Computed values

* CdNiF$_4$, film, in (010) orientation,, ~10 Å thick ({110} of the parent tetragonal lattice): DFT-PBEsol ionization energy 6.17 eV
* Nb$_3$S$_4$ (P$\bar{3}$m1, no. 164), isolated sheet, 2L: r²SCAN+D3(BJ)-ATM+SOC work function 5.81 eV
* VPd3 (Pm-3m), Mo substituting for Pd, 1 in 24: DFT-PBEsol substitution energy 0.74 eV
* CoP$_2$O$_7$ (C2, no. 5), Cl$_{O}$ defect (site 1 of 4), 1 in every 21 substituted: DFT-PBEsol DOS within ~0.4 eV of E$_F$ 0.405 states/eV per atom, degree of spin polarisation around E$_F$ -44.63 %, total spin magnetic moment of the cell 13.92 μ_B, maximum local spin moment 3.065 μ_B
* VIr$_3$ (Pm$\bar{3}$m, no. 221): PBEsol+DMFT largest lasting magnetic moment of any d shell in the paramagnetic regime 0.134 μ_B, largest instantaneous d-shell moment m$_{inst}$ 1.816 μ_B
* LiPoO$_2$Br (010) surface (P2$_1$/m, no. 11), 6.1 Å slab: hybrid DFT (HSE06) computed band gap 4.01 eV
* Y$_2$Te$_3$ (yttrium sesquitelluride) (Fddd, no. 70), (001)-oriented surface, 6.4 Å slab: DFT-PBEsol surface energy γ 0.47 J/m^2
* Hf3Ti5Si8 (Pm), Ga substituting for Si (site 4 of 8), 1 in 16: DFT-PBEsol DOS within ~0.4 eV of E$_F$ 0.384 states/eV per atom